a 6-atom Mn cluster on bare RuAl(110) (unreacted with the surface) was studied in r²SCAN+rVV10 (remark: this method missed its lab check; the program warned about an electronic state; the slab's magnetism may be an artefact), where its energy of the heaped or upright form less the flat-lying form equals 1.62 eV.